Computed values

HSE06-D3(BJ)//r2SCAN+rVV10 with a ωB97M-V cluster correction predicts that the reaction Si3H8(g) → Si3H7* + H* (dissociative adsorption) at two bonded surface atoms (bare Si and bare Si) on (110)-oriented Si with an otherwise H-saturated surface (simulation cell of area 1.25 nm²) (remark: r2SCAN+rVV10 missed its lab check on barriers) has an activation barrier (from the adsorbed state) of 0.54 eV, a transition-state energy (relative to the separated reactants) of -0.18 eV, a reverse barrier of 2.38 eV and an overall barrier (largest rise from any state to a later one) of 0.54 eV.

PBE0-D3(BJ)//ωB97X-D3(BJ) predicts that the gas-phase dissociative electron attachment e⁻ + BH2Ph → BH2⁻ + Ph (remark: not checked against measurements; a ground state's spin is unsure) has a thermochemical threshold energy at 0 K of 4.62 eV.